At the r2SCAN+rVV10 level, KCrGeSe3 in P21/m, monoclinic shows a magnetisation of 0.23 T.